Calculated properties

According to DFT (r2SCAN), rubidium palladium sulfide (Rb2PdS2) [Immm] has a lowest ω_opt(Γ) (< 0 if imaginary) of 58.40 1/cm, a direction-averaged optical dielectric constant of 5.093 and a static refractive index n(0) averaged over directions of 2.257. At the DFT (r2SCAN) level, Cd3Zn2Te5 [R3m] shows a lowest ω_opt(Γ) (< 0 if imaginary) of 22.49 1/cm. At the PET-OMAD-S (machine-learned potential) level, intermetallic WMoRuPt [Pmmm] (remark: without LO-TO splitting) shows a highest phonon wavenumber at q = 0 (without LO–TO splitting) of 207 1/cm. At the hybrid DFT (HSE06) level, InGaSbP [P4/nmm] shows a calculated electronic band gap of 0.00 eV.